Computed values

r2SCAN+rVV10 run on Li₂BaTcCl₈ [P-1, No. 2] finished: minimum Li–Cl interatomic distance = 2.32 Å, minimum Tc–Cl interatomic distance = 2.34 Å, minimum Ba–Cl interatomic distance = 3.10 Å